compound, symmetry, functional, CIELAB lightness L*, CIELAB red-green coordinate a*, b*, C*
Y3Mg3IrCuZn, P-6, r²SCAN, 82, 0.00, 4, 4
rhombohedral Ca-Ag-Zn compound Ca₂Ag₅Zn₁₂, R3̄m, r²SCAN, 89, 1, 4, 4
TiIrP, P21/m, r²SCAN, 78, 0.00, 3, 3
rhombohedral ZrAl₈C₇ (zirconium aluminum carbide), R3̄m, r²SCAN, 62, -2, 2, 3
tetragonal Nb-W-Mn compound Nb₅WMn₄, P4/mmm, r²SCAN, 83, 0.00, 1, 1
La7Ru2Ag2, Cmmm, r²SCAN, 77, -1, 3, 3
cubic Cr-Rh-Al compound CrRhAl₂, Fm3̄m, r²SCAN, 70, -1, 0.00, 1
tetragonal La-Pd-Bi compound LaPdBi₂, I4/mmm, r2SCAN+rVV10, 77, 1, 5, 5
cubic Zr-Au-Bi compound Zr₆AuBi, Pm3̄, r²SCAN, 83, 6, 5, 8
cubic AgCu₃Mn₄O₁₂ (silver copper manganese oxide), Im3̄, r2SCAN+U, 63, -2, -4, 5
cubic Mn-Co-In compound MnCo₄In, F4̄3m, r²SCAN, 81, 3, 3, 4
tetragonal CoPtP (cobalt platinum phosphide), P4/nmm, r²SCAN, 72, 1, 5, 5
rhombohedral As₄PS₃Sc₈, R3̄m, r²SCAN, 64, -2, -2, 3
tetragonal Co-Ni-Rh compound Co₄Ni₄Rh, I4/mmm, r²SCAN, 84, 1, -1, 1
cubic MgPtTe (magnesium platinum telluride), F4̄3m, r²SCAN, 66, 1, -2, 2
rhombohedral P₃SSc₈Se₄, R3̄m, r²SCAN, 55, 1, -6, 6
tetragonal Mg-Mn-Pd compound MgMn₂Pd₅, I4/mmm, r²SCAN, 83, 0.00, 0.00, 1
hexagonal Hf-Nb-Sn compound Hf₃Nb₂Sn₃, P6₃/mcm, r²SCAN, 78, 1, 9, 9
YMgIn, P63/mmc, r²SCAN, 81, 2, -3, 3
tetragonal Zr-Bi compound Zr₃Bi, P4/mmm, r²SCAN, 78, -1, 2, 2
orthorhombic Nb-Ir-Zn compound Nb₂IrZn, Pmmm, r²SCAN, 79, 0.00, 2, 2
orthorhombic Y-Zn-In compound Y₂Zn₃In, Fmmm, r²SCAN, 73, 7, 12, 14
rhombohedral BaCuF₆ (barium copper fluoride), R3̄m, r²SCAN, 43, 0.00, -2, 2
cubic RbB₆ (rubidium boride), Pm3̄m, r²SCAN, 31, 51, -27, 58